Within vdW-DF-cx, Mn substituting for Ni (site 1 of 2) in HfMoNi6 in P-6m2 (1 in 18) is found to have a mean density of states in a window of roughly ±0.4 eV centred on EF of 0.777 states/eV per atom. V_Ga× (site 1 of 2) in AlGa₃P₂Sb₂ in Cmm2, No. 35 (32-atom supercell, elemental reference states) was studied in r2SCAN, where its E_f equals 2.68 eV. Within r2SCAN, AgInSe₃Zn(0 1 0) in Cm, No. 8 (6.2 Å slab) is found to have a surface energy σ of 0.38 J m-2. Within mBEEF, a neutral N vacancy (site 4 of 4) in Sc2InN3 in Pmmm (48-atom cell, from the pure elements) (remark: doubtful: it includes the strain energy of another functional's geometry) is found to have an E_f of 4.40 eV. Within optB88-vdW, inverse Heusler CoFe₂Si(1 1 0) (5.9 Å slab) is found to have a mean density of states in a window of roughly ±0.2 eV centred on EF of 0.797 states/eV per atom, an electron spin polarization in an energy window around EF of -25.63 % and a maximum local spin moment of 2.649 μB. Within PBEsol, Ca₄CsK₂RbSb₄ in I4mm, No. 107 is found to have a conduction-band effective mass of 0.62 m₀. Within r2SCAN, Co₂MgP₂ in Fmmm, No. 69 is found to have a mean density of states in a window of roughly ±0.4 eV centred on EF of 0.523 states/eV per atom, a Voigt–Reuss–Hill shear modulus of 82.58 GPa, a VRH Young's modulus of 212.7 GPa, a Poisson's ratio (Hill) of 0.287, a longitudinal acoustic velocity (polycrystalline average) of 7.152 km/s and a transverse wave speed cT in a polycrystalline solid of 3.906 km/s. Within r²SCAN+D3(BJ)-ATM, Pd_Sn in AgAu₂In₂Sn in P-4m2, No. 115 (substitution level 1/4) (remark: doubtful) is found to have a ΔE_sub of -0.05 eV. CsCl-type LaTl was studied in HSE06, where its mean density of states in a window of roughly ±0.2 eV centred on EF equals 0.522 states/eV per atom and its ⟨vF⟩ equals 4.277 10⁵ m/s. Co₃Mn₂Si(0 1 0) in Cmmm, No. 65 (17.9 Å slab) was studied in PBEsol, where its surface energy σ equals 2.29 J m-2. Within r2SCAN, BaCaAs2 in P-6m2 is found to have a volume per atom of 31.6 Å3/atom. Within r2SCAN, Si_Ge (9-fold site) in Au₂Ge₃Sr₂ in P2₁/m, No. 11 (substitution level 1/12) is found to have a ΔE_sub of 0.18 eV. Within HSE06, Ca₂Ir₃V(10-10) in P6₃/mmc, No. 194 (14.2 Å slab) is found to have a WF of 3.10 eV. Ge_Si in Pt₂Si₂Zn in C2/m, No. 12 (8.33% Ge doping) was studied in HSE06, where its mean density of states in a window of roughly ±0.4 eV centred on EF equals 0.224 states/eV per atom. AlCZr₂ in R-3m, No. 166 was studied in TM, where its mean density of states in a window of roughly ±0.4 eV centred on EF equals 0.398 states/eV per atom. GeN₂OSi(0 1 0) in Cc, No. 9 (8.5 Å slab) was studied in MS1, where its calculated band gap Eg equals 2.82 eV. Within r2SCAN, Mn2Rh9Ni in P4/mmm (remark: doubtful) is found to have a mean density of states in a window of roughly ±0.4 eV centred on EF of 1.180 states/eV per atom, an electron spin polarization in an energy window around EF of 37.43 % and a maximum local spin moment of 3.809 μB. AuMoTi₂(1 1 0) in Fm-3m, No. 225 (11.1 Å slab) was studied in PBEsol, where its mean density of states in a window of roughly ±0.2 eV centred on EF equals 0.840 states/eV per atom. Within HSE06, Al₃CoRu₂(11-20) in P-3m1, No. 164 (10.4 Å slab) is found to have a mean density of states in a window of roughly ±0.2 eV centred on EF of 0.287 states/eV per atom, an electron spin polarization in an energy window around EF of -3.04 % and a maximum local spin moment of 2.013 μB. Within optPBE-vdW, CdS₂Te₃Zn₄(0 1 0) in Cm, No. 8 (4.2 Å slab) (remark: doubtful: it includes the strain energy of another functional's geometry) is found to have a surface energy σ of 0.31 J m-2. Within PBEsol, Fe₃VZr₂ in P6₃/mmc, No. 194 is found to have an elastic modulus C13 of 123.2 GPa, an elastic modulus C33 of 195.0 GPa, an elastic modulus C44 of 36.83 GPa, a maximum local spin moment of 1.087 μB, a Poisson's ratio (Hill) of 0.357 and a longitudinal acoustic velocity (polycrystalline average) of 5.492 km/s. Within r2SCAN, Al_Ti× in AlMoNTi in P-3m1, No. 164 (32-atom supercell, elemental reference states) is found to have an E_f of 1.96 eV. A (100) thin film of MnAl (manganese aluminum) (around 8 Å in thickness, indices relative to the ordered structure's axes) was studied in MS-PBEl, where its net magnetization equals 1.33 μ_B/atom. In experiments on undoped CdSiAs2 (chalcopyrite, I-42d), the band gap is 1.55 eV (298 K, direct). Ge_As in chalcopyrite cadmium silicon arsenide (substitution level 1/16) was studied in HSE06, where its calculated widest DOS gap near the Fermi level EF equals 0.722 eV, its calculated E_LUMO − E_HOMO equals 0.431 eV, its total magnetization of the cell equals 1 μB and its maximum local spin moment equals 0.250 μB.